Calculated properties

formula	space group	system	theory	result
orthorhombic SnZr$_2$Sr$_3$O$_9$	#65	-	DFT-r2SCAN	density 5.609 g/cm³; mean distance to the nearest neighbour 2.207 Å; lattice constant a 5.816 Å; lattice constant b 17.45 Å; lattice constant c 4.130 Å; mean distance from Sr to its 12 nearest neighbours 2.913 Å
alpha-AlLiO$_2$	-	(11$\bar{2}$0)-oriented surface, thickness t = 4.2 Å	SevenNet-l3i5 (machine-learned potential)	surface energy 2.05 J/m²